Relaxed structures from a DFT study of atomic H adsorbed on Al-terminated RuAl(100) precovered with 2.5 (EtCp) per nm²

They can include metastable forms and reference structures, such as a clean host or a free molecule. Learned potentials proposed many of the starting structures, and made any amorphous part.

A slab (Al72C28H36Ru54), relaxed in rev-vdW-DF2 with the first 72 atoms held:
190
Lattice="12.6974 0 0 0 12.6974 0 0 0 27.5" pbc="T T F"
Al 0 0 6
Al 4.233 0 6
Al 8.465 0 6
Al 2.116 2.116 6
Al 6.349 2.116 6
Al 10.581 2.116 6
Al 0 4.233 6
Al 4.233 4.233 6
Al 8.465 4.233 6
Al 2.116 6.349 6
Al 6.349 6.349 6
Al 10.581 6.349 6
Al 0 8.465 6
Al 4.233 8.465 6
Al 8.465 8.465 6
Al 2.116 10.581 6
Al 6.349 10.581 6
Al 10.581 10.581 6
Ru 2.116 0 7.496
Ru 6.349 0 7.496
Ru 10.581 0 7.496
Ru 0 2.116 7.496
Ru 4.233 2.116 7.496
Ru 8.465 2.116 7.496
Ru 2.116 4.233 7.496
Ru 6.349 4.233 7.496
Ru 10.581 4.233 7.496
Ru 0 6.349 7.496
Ru 4.233 6.349 7.496
Ru 8.465 6.349 7.496
Ru 2.116 8.465 7.496
Ru 6.349 8.465 7.496
Ru 10.581 8.465 7.496
Ru 0 10.581 7.496
Ru 4.233 10.581 7.496
Ru 8.465 10.581 7.496
Al 0 0 8.993
Al 4.233 0 8.993
Al 8.465 0 8.993
Al 2.116 2.116 8.993
Al 6.349 2.116 8.993
Al 10.581 2.116 8.993
Al 0 4.233 8.993
Al 4.233 4.233 8.993
Al 8.465 4.233 8.993
Al 2.116 6.349 8.993
Al 6.349 6.349 8.993
Al 10.581 6.349 8.993
Al 0 8.465 8.993
Al 4.233 8.465 8.993
Al 8.465 8.465 8.993
Al 2.116 10.581 8.993
Al 6.349 10.581 8.993
Al 10.581 10.581 8.993
Ru 2.116 0 10.489
Ru 6.349 0 10.489
Ru 10.581 0 10.489
Ru 0 2.116 10.489
Ru 4.233 2.116 10.489
Ru 8.465 2.116 10.489
Ru 2.116 4.233 10.489
Ru 6.349 4.233 10.489
Ru 10.581 4.233 10.489
Ru 0 6.349 10.489
Ru 4.233 6.349 10.489
Ru 8.465 6.349 10.489
Ru 2.116 8.465 10.489
Ru 6.349 8.465 10.489
Ru 10.581 8.465 10.489
Ru 0 10.581 10.489
Ru 4.233 10.581 10.489
Ru 8.465 10.581 10.489
Al 4.249 0.003 11.967
Al 12.672 0.014 11.976
Al 2.103 2.132 11.983
Al 6.338 2.119 11.967
Al 10.602 2.114 11.969
Al 0.003 4.213 11.967
Al 4.238 4.236 11.972
Al 8.466 4.248 11.97
Al 6.35 6.33 11.984
Al 2.132 6.35 11.973
Al 10.56 6.351 11.96
Al 0.008 8.483 11.968
Al 4.213 8.457 11.971
Al 8.485 8.453 11.973
Al 2.107 10.555 11.968
Al 6.356 10.602 11.965
Al 10.581 10.586 11.972
Al 8.46 12.68 11.969
Ru 0.012 6.336 13.444
Ru 6.349 8.471 13.409
Ru 2.111 12.688 13.405
Ru 10.594 0.018 13.538
Ru 4.224 2.093 13.511
Ru 8.468 2.127 13.45
Ru 2.101 4.207 13.528
Ru 10.592 4.228 13.505
Ru 4.225 6.373 13.531
Ru 10.567 8.463 13.527
Ru 0.027 10.601 13.548
Ru 4.23 10.579 13.476
Ru 8.436 10.563 13.548
Ru 12.691 2.145 13.587
Ru 6.376 4.264 13.554
Ru 8.453 6.324 13.573
Ru 2.151 8.488 13.562
Ru 6.311 12.665 13.552
Al 4.232 4.23 14.737
Al 8.448 0.033 14.756
Al 6.368 2.108 14.763
Al 2.083 6.347 14.84
Al 10.619 6.335 14.769
Al 0.011 8.43 14.755
Al 10.58 10.588 14.755
Al 0.048 0.031 14.89
Al 10.526 2.139 14.873
Al 8.492 4.168 14.929
Al 0.013 4.298 14.932
Al 8.413 8.437 14.89
Al 2.132 2.039 14.972
Al 6.316 6.428 14.986
Al 4.284 8.485 14.993
Al 6.295 10.526 14.958
Al 2.166 10.632 14.961
Al 4.176 12.677 14.983
C 5.197 8.501 16.844
C 3.262 12.671 16.832
C 2.24 1.165 16.868
C 6.223 7.311 16.875
C 6.076 9.774 16.955
C 2.382 11.398 16.951
H 2.995 4.037 17.062
C 0.931 0.518 17.185
C 9.875 2.665 17.174
C 8.789 3.632 17.186
H 5.98 4.293 17.187
C 0.208 4.797 17.195
C 7.536 7.962 17.178
H 12.56 10.073 17.201
H 8.547 11.142 17.227
H 10.928 2.924 17.286
C 1.459 5.516 17.34
C 11.855 5.767 17.349
C 7.409 9.335 17.336
C 1.052 11.844 17.339
C 9.313 1.398 17.436
H 8.924 4.688 17.438
H 10.793 5.534 17.431
H 9.874 0.466 17.519
H 0.04 1.069 17.509
C 7.595 2.919 17.525
H 0.118 3.748 17.496
C 1.15 6.886 17.451
C 12.429 7.038 17.461
H 8.429 7.412 17.499
H 2.806 10.558 17.524
H 5.656 10.622 17.517
C 7.914 1.548 17.607
H 2.511 1.929 17.616
H 5.961 6.548 17.628
H 1.883 7.68 17.609
H 11.882 7.971 17.599
H 3.974 0.041 17.677
C 2.756 4.878 17.743
H 3.58 5.608 17.657
H 4.494 8.435 17.696
H 7.205 0.751 17.837
H 9.46 9.739 17.812
C 6.308 3.561 17.948
C 8.477 10.243 17.868
C 12.677 10.943 17.875
H 11.708 11.474 17.872
H 5.512 2.799 18.019
C 2.677 4.337 19.181
H 7.266 5.042 19.237
H 1.831 3.643 19.29
C 6.474 4.282 19.297
H 1.229 9.868 19.314
C 0.294 10.446 19.294
C 8.198 10.674 19.316
H 7.237 11.203 19.392
H 3.593 3.795 19.452
H 5.546 4.79 19.596
H 12.184 9.797 19.666
H 8.987 11.349 19.679
H 2.532 5.159 19.898
H 8.155 9.8 19.982
H 0.404 11.292 19.988
H 6.751 3.57 20.089
